| Crystal | Symmetry | Case | Functional | Remark | Result |
|---|---|---|---|---|---|
| Cu2ZnSnS3Se | No. 9 | - | HSE06 | - | density of states within about 0.4 eV of the Fermi level 0.129 states/eV per atom |
| NbMoCo | Cm | I4mm order | HSE06 | - | density of states within about 0.4 eV of the Fermi level 0.714 states/eV per atom |
| GaAl7N2As6 | No. 6 | - | LDA | - | density of states within about 0.4 eV of the Fermi level 0.104 states/eV per atom |
| YZnPb | No. 194 | (11-20) plane strained biaxially by -1.5% | r2SCAN | - | density of states within about 0.4 eV of the Fermi level 0.167 states/eV per atom; energy relative to the unstrained cell 4.354 meV/atom; mean in-plane stress, positive in tension -1.957 GPa |
| Sb3Ga3N5As | No. 156 | - | N12 | - | density of states within about 0.4 eV of the Fermi level 0.238 states/eV per atom |
| Fe3Co6Ni2Pd4 | No. 8 | ordered Cm structure with 67% unlike-atom pairs | r2SCAN | - | density of states within about 0.4 eV of the Fermi level 0.898 states/eV per atom; spin polarisation near the Fermi level -70.30 %; largest spin moment on one atom 3.042 μB |
| PdAgZnAl | P4/nmm | - | HSE06 | - | density of states within about 0.4 eV of the Fermi level 0.217 states/eV per atom |
| Sc8Au6InGa | No. 12 | - | PBEsol | - | density of states within about 0.4 eV of the Fermi level 0.839 states/eV per atom |
| Co5Ga6 | No. 71 | uniaxial ε_[100] = +2%, ε_⊥ = 0 | PBEsol | - | density of states within about 0.4 eV of the Fermi level 0.559 states/eV per atom; energy relative to the unstrained cell 4.424 meV/atom; uniaxial stress, positive in tension 5.785 GPa |
| Nb4MoGa | No. 124 | constrained to the Hf4MoGa lattice | LDA | - | density of states within about 0.4 eV of the Fermi level 1.257 states/eV per atom |
| Cu2CdGeS2Te2 | No. 40 | - | WC | - | density of states within about 0.4 eV of the Fermi level 0.141 states/eV per atom |
| CsLiHgF6 | No. 163 | - | PBEsol | - | density of states within about 0.4 eV of the Fermi level 0.604 states/eV per atom; energy relative to the P312 order -0.051 meV/atom |
| Ba8Cu3Au3Zn2 | P1 | - | HSE06 | - | density of states within about 0.4 eV of the Fermi level 0.630 states/eV per atom |
| Ti4CoNi3Si4 | No. 6 | uniaxial ε_[010] = -4.5%, ε_⊥ = 0 | r2SCAN | - | density of states within about 0.4 eV of the Fermi level 0.543 states/eV per atom; energy relative to the unstrained cell 25.36 meV/atom; uniaxial stress, positive in tension -13.82 GPa |
| Sn2HfH8 | C2/m | - | rev-vdW-DF2 | - | density of states within about 0.4 eV of the Fermi level 0.180 states/eV per atom |
| FePt4PdSb | No. 123 | - | r2SCAN | - | density of states within about 0.4 eV of the Fermi level 0.479 states/eV per atom; largest spin moment on one atom 3.595 μB |
| Nb2AsP | No. 8 | +3% [001] uniaxial strain | r2SCAN | - | density of states within about 0.4 eV of the Fermi level 0.255 states/eV per atom; energy relative to the unstrained cell 10.14 meV/atom; uniaxial stress, positive in tension 6.485 GPa |
| Ti2Ni2SiGe | P21/m | at 4 GPa | SG4 | doubtful: the average over energy may be far from the value at the Fermi level itself, and can even change the other way | density of states within about 0.4 eV of the Fermi level 0.530 states/eV per atom |
| MnAl2Ge | No. 63 | ferromagnetic configuration | LDA | - | density of states within about 0.4 eV of the Fermi level 0.576 states/eV per atom; largest spin moment on one atom 0.000 μB |
| CrPd5Te | No. 123 | at 16 gigapascals | r2SCAN | - | density of states within about 0.4 eV of the Fermi level 0.622 states/eV per atom; largest spin moment on one atom 3.611 μB |
| Sc3TeS2 | No. 164 | -2.25% biaxial (0001) strain at constant perpendicular cell length | rev-vdW-DF2 | - | density of states within about 0.4 eV of the Fermi level 0.574 states/eV per atom; energy relative to the unstrained cell 10.51 meV/atom; mean in-plane stress, positive in tension -3.444 GPa |
| CsUCuSe3 | No. 63 | (100) plane strained biaxially by +0.5% | PBEsol | - | density of states within about 0.4 eV of the Fermi level 1.005 states/eV per atom; spin polarisation near the Fermi level 98.40 %; largest spin moment on one atom 1.885 μB; energy relative to the unstrained cell 0.309 meV/atom; mean in-plane stress, positive in tension 0.381 GPa |
| Ba2Nb5O9 | No. 123 | - | r2SCAN+D3(BJ)+SOC | - | density of states within about 0.4 eV of the Fermi level 0.176 states/eV per atom |
| MnNiZn6 | No. 139 | - | r2SCAN | - | density of states within about 0.4 eV of the Fermi level 0.336 states/eV per atom; largest spin moment on one atom 3.375 μB |
| Sc4AsTeSe3 | No. 2 | ordered P-1 structure with 44% unlike-atom pairs | HSE06 | - | density of states within about 0.4 eV of the Fermi level 0.285 states/eV per atom |
| Hf4Ta4MnFe7 | P-43m | - | r2SCAN+SOC | - | density of states within about 0.4 eV of the Fermi level 0.541 states/eV per atom; largest spin moment on one atom 1.168 μB; largest orbital moment on one atom, in size 0.024 μB |
| CsCl-type CoSi | Pm-3m | spins ferromagnetic | rVV10 | - | density of states within about 0.4 eV of the Fermi level 0.664 states/eV per atom; spin polarisation near the Fermi level -46.10 %; largest spin moment on one atom 0.638 μB |
| Co6NiGe4 | No. 156 | - | PBEsol+SOC | - | density of states within about 0.4 eV of the Fermi level 1.066 states/eV per atom; largest spin moment on one atom 1.013 μB; largest orbital moment on one atom, in size 0.080 μB |
| Sr3Ca3Zn2 | No. 51 | - | BEEF-vdW | - | density of states within about 0.4 eV of the Fermi level 1.014 states/eV per atom |
| In4SiS3 | No. 65 | - | LDA | - | density of states within about 0.4 eV of the Fermi level 0.299 states/eV per atom |
| V6WPd | No. 69 | - | HSE06 | - | density of states within about 0.4 eV of the Fermi level 0.650 states/eV per atom |
| ZrTi3Co2Ni2Ge4 | Pm | at 6 GPa | r2SCAN | - | density of states within about 0.4 eV of the Fermi level 0.671 states/eV per atom |